B4 Nb3 (No. 71), -0.8% biaxial strain in the (100) plane
functional: MACE-MPA-0 (machine-learned potential)
remark: without LO-TO splitting
highest-frequency Γ mode without LO–TO splitting: 758 cm^-1

Au1 Ca2 Ga3 (No. 8), -0.8% uniaxial strain along [001]
functional: PBEsol
remark: without LO-TO splitting
highest-frequency Γ mode without LO–TO splitting: 216 cm^-1